compound & symmetry & method & remark & result \\
\hline
Mn$_3$O$_{10}$V$_2$ & C2/m, #12 & r²SCAN+rVV10 & - & highest magnetic moment on any atom 3.15 μ_B; J$_s$ 0.00 T; lowest energy among non-FM spin configurations, referenced to FM -6 meV per magnetic atom \\
Sr7CuIr16O48 & C2 & r²SCAN & - & highest magnetic moment on any atom 0.73 μ_B; J$_s$ 0.01 T \\
GeO$_{30}$W$_9$ & P$\bar{1}$, #2 & r²SCAN+U & the magnetic order is undecided & highest magnetic moment on any atom 0.71 μ_B; J$_s$ 0.04 T; lowest energy among non-FM spin configurations, referenced to FM 0.0 meV per magnetic atom \\
CuPd(HCO$_3$)(NO$_3$)$_3$ & P2$_1$, #4 & r²SCAN+U+rVV10 & the magnetic order is undecided & highest magnetic moment on any atom 0.72 μ_B; J$_s$ 0.05 T; lowest energy among non-FM spin configurations, referenced to FM 0.0 meV per magnetic atom \\
FeO$_{14}$P$_4$RuZn$_2$ & P$\bar{1}$, #2 & r²SCAN+D4 & - & highest magnetic moment on any atom 3.33 μ_B; J$_s$ 0.00 T; lowest energy among non-FM spin configurations, referenced to FM -1 meV per magnetic atom \\
CoCuPt$_3$ & R3m, #160 & r²SCAN & the magnetic order is undecided & highest magnetic moment on any atom 2.19 μ_B; J$_s$ 0.46 T; absolute spin polarisation at the Fermi level 41 %; lowest energy among non-FM spin configurations, referenced to FM 0.0 meV per magnetic atom \\
BiGd$_3$O$_6$ & R$\bar{3}$m, #166 & r²SCAN & - & highest magnetic moment on any atom 6.83 μ_B; J$_s$ 0.00 T; lowest energy among non-FM spin configurations, referenced to FM -5 meV per magnetic atom \\
O$_5$ScW & C2/c, #15 & r²SCAN+U & the magnetic order is undecided & highest magnetic moment on any atom 0.81 μ_B; J$_s$ 0.10 T; lowest energy among non-FM spin configurations, referenced to FM 0.0 meV per magnetic atom \\
O$_{24}$OsW$_7$ & P1, #1 & HSE & - & highest magnetic moment on any atom 0.64 μ_B; J$_s$ 0.00 T \\
Ir$_2$MnTa & P4/mmm, #123 & r²SCAN & - & highest magnetic moment on any atom 3.82 μ_B; J$_s$ 0.00 T; absolute spin polarisation at the Fermi level 0.00 %; lowest energy among non-FM spin configurations, referenced to FM -78 meV per magnetic atom \\
AlLa$_2$Na$_2$O$_{10}$V$_2$ & I4/mmm, #139 & r²SCAN & - & highest magnetic moment on any atom 0.30 μ_B; J$_s$ 0.00 T; absolute spin polarisation at the Fermi level 0.00 %; lowest energy among non-FM spin configurations, referenced to FM -31 meV per magnetic atom \\
NiS$_8$V$_4$ & C2/m, #12 & r²SCAN & - & highest magnetic moment on any atom 1.38 μ_B; J$_s$ 0.00 T; lowest energy among non-FM spin configurations, referenced to FM -5 meV per magnetic atom \\